{"compound": "P at the Σ3 (112)[1-10] symmetric tilt grain boundary in bcc W", "system": "most stable site, one solute atom per 0.74 nm²", "method": "DFT (r2SCAN)", "shortest P-W distance from the solute [Å]": 2.59, "Bader charge of the P solute [e]": -0.98, "Voronoi volume of the P solute [Å³]": 15.7}